- orthorhombic GaCrMgS<sub>4</sub> (space group Imma), neutral gallium-on-chromium antisite, 28-atom cell, from the pure elements: DFT-LDA (remark: doubtful: it includes the strain energy of another functional's geometry) formation energy 0.2 eV
- tetragonal Ag<sub>3</sub>Te<sub>2</sub> (space group P-42<sub>1</sub>m), (101) slab, 8.3 Å film: BEEF-vdW work function 5.4 eV
- monoclinic GaIn<sub>2</sub>P<sub>2</sub>As (space group Cm), (010) slab, 6.1 Å film: r²SCAN+D3(BJ)-ATM electron affinity 4.5 eV
- monoclinic HgCd<sub>3</sub>S<sub>3</sub>Se (space group Cm), (010) slab, 10.4 Å film: HSE06 hybrid DFT calculated band gap 2.2 eV
- Sr2MnCu3As4 (space group P-4m2), Au substituting for Cu (5-fold site), 6.67% Au: r2SCAN meta-GGA (remark: not the ground state) lattice constant a 4.369 Å, lattice constant c 10.23 Å, mean distance from the doped site to its 5 nearest neighbours 2.658 Å, change in volume per atom 1.082 %
- orthorhombic Al<sub>3</sub>GaInP<sub>5</sub> (space group Imm2), (100) slab, 5.9 Å film: r2SCAN meta-GGA surface energy 1.0 J/m2
- rhombohedral HgSnSe<sub>2</sub> (space group R3m), nanosheet, 2 layers: r²SCAN+D3(BJ) (remark: doubtful) ionization energy 4.2 eV
- trigonal ZrHf<sub>4</sub>S<sub>10</sub> (space group P-3m1), tantalum incorporated on the hafnium sublattice (site 2 of 2), 1 in 12: DFT-LDA (remark: doubtful: the moment doesn't fit the electron count, so bands are partly filled on this k-mesh) net spin moment of the cell 0.560 μB, largest spin moment on one atom 0.221 μB